Calculations on the etch step (*O)SiF3 + CH3F(g) → *OCH3 + SiF4(g) (CH3F breaking the last Si-O back bond; once the site has reacted with 1 HF) on α-quartz SiO2(0001) with 9.7 F per nm² (1.44 nm² cell) with r²SCAN+rVV10 (remark: one edge is a state of the slab's back; other bonds change too) yield a highest occupied energy level of the slab relative to vacuum after the reaction step and removal of any gaseous product of -8.57 eV and a lowest unoccupied energy level of the slab relative to vacuum after the reaction step and removal of any gaseous product of -2.41 eV.